First-principles data

With DFT-HSE06, we obtain for the N_O–N_O center in ferroelectric orthorhombic hafnium oxide (charge -1, spin 1/2, on the O site with 3 Hf at a mean 2.10 Å and the O site with 4 Hf at a mean 2.18 Å, about C1 symmetry, nucleus: O with 3 Hf at 2.05 to 2.13 Å, 2.81 Å from the atom with the most spin) (remark: this charge is never the stable one; the electron may be partly the host's own) a ¹⁷O HFC principal value A_ii (lowest in magnitude) of -5.20 MHz, an oxygen-17 hyperfine interaction tensor eigenvalue with the middle absolute value of -5.30 MHz, a largest-magnitude principal value of the ¹⁷O hyperfine tensor of -17.4 MHz and a core spin-polarisation contribution to A_iso(¹⁷O) of 3.12 MHz.

With DFT-HSE06, we obtain for Ca on Ga's site next to Cl on O's site in β-Ga2O3 [C2/m] (charge +1, spin 1/2, on the O site with 3 Ga at a mean 1.91 Å and the Ga site with 6 O at a mean 2.00 Å, about C1 symmetry, nucleus: O with 3 Ga at 1.86 to 1.96 Å, 2.71 Å from the atom with the most spin) a ¹⁷O HFC principal value A_ii (lowest in magnitude) of -1.05 MHz, an oxygen-17 hyperfine interaction tensor eigenvalue with the middle absolute value of -1.38 MHz, a largest-magnitude principal value of the ¹⁷O hyperfine tensor of -27.4 MHz and a core spin-polarisation contribution to A_iso(¹⁷O) of 7.01 MHz.

Calculations on the Mn_Hf defect in hafnon (hafnium silicate) (charge 0, spin 3/2, about C2v symmetry, nucleus: O with 1 Si at 1.64 Å, 1 Mn at 1.91 Å and 1 Hf at 2.19 Å, 1.91 Å from the atom with the most spin, mean of 2 alike) with DFT-HSE06 yield a ¹⁷O HFC principal value A_ii (lowest in magnitude) of -1.81 MHz, an oxygen-17 hyperfine interaction tensor eigenvalue with the middle absolute value of -5.39 MHz, a largest-magnitude principal value of the ¹⁷O hyperfine tensor of 13.9 MHz and a core spin-polarisation contribution to A_iso(¹⁷O) of -3.98 MHz.

Calculations on the Sr_Zr–Va_O center in monoclinic zirconia (charge -1, spin 1/2, on the O site with 3 Zr at a mean 2.09 Å, about C1 symmetry, nucleus: O with 4 Zr at 2.17 to 2.33 Å, 2.18 Å from the atom with the most spin) with DFT-HSE06 yield a ¹⁷O HFC principal value A_ii (lowest in magnitude) of -6.93 MHz, an oxygen-17 hyperfine interaction tensor eigenvalue with the middle absolute value of -7.15 MHz, a largest-magnitude principal value of the ¹⁷O hyperfine tensor of -21.3 MHz and a core spin-polarisation contribution to A_iso(¹⁷O) of 2.58 MHz.